1. Pb₂Si₄C₃Ge₃ [Cm]: PET-OMat-S (machine-learned potential) frequency of the highest optical mode at Γ in the computed cell 776.6 cm⁻¹